Calculated properties

hydrogen interstitial near the interface between orthorhombic Hf0.5Zr0.5O2(100) and amorphous SiO2, 2.3 Å into the orthorhombic Hf0.5Zr0.5O2 from interface 1, bonded to 1 O at charge +1, bonded to 1 Si at charge -1 | DFT-HSE06 (remark: one site in one model; a metastable level; the H stays a proton, with its electrons on the stack's own atoms; its depth differs with its charge; this method missed its lab check) | ε(+1/0) above the valence band of orthorhombic-phase Hf0.5Zr0.5O2 5.23 eV | (+1/0) charge transition level relative to the o-Hf0.5Zr0.5O2 CBM, measured downward 0.33 eV | (+1/0) charge transition level above the a-SiO2 VBM 5.83 eV | energy from the +1/0 transition level up to the amorphous SiO2 CBM 1.64 eV | ε(0/-1) above the valence band of orthorhombic-phase Hf0.5Zr0.5O2 1.75 eV | (0/-1) charge transition level relative to the o-Hf0.5Zr0.5O2 CBM, measured downward 3.82 eV